First-principles data

an isolated pair of neutral Zr and Cd atoms (lowest electronic state found, classical scattering by the repulsive part of the potential, by centre-of-mass energy) was studied in scalar-relativistic r²SCAN (remark: not checked against measurements), where its diffusion cross section at 100 eV equals 5.06 Å², its diffusion cross section at 300 eV equals 3.18 Å², its diffusion cross section at 1000 eV equals 1.81 Å² and its diffusion cross section at 3000 eV equals 0.969 Å².

Within scalar-relativistic PBE0, the B–Cr pair (neutral atoms, isolated) (lowest electronic state found, classical scattering by the repulsive part of the potential, by centre-of-mass energy) (remark: not checked against measurements) is found to have a diffusion cross section at 100 eV of 1.78 Å², a diffusion cross section at 300 eV of 1.00 Å², a diffusion cross section at 1000 eV of 0.426 Å² and a diffusion cross section at 3000 eV of 0.169 Å².